First-principles data

crystal, symmetry, case, theory, calculated band gap Eg [eV]
CaMg₄Au₂, No. 136, -, r²SCAN+SOC, 0.00
Ti₂NbGe₆(001), No. 21, 20.2 Å film, r²SCAN, 0.00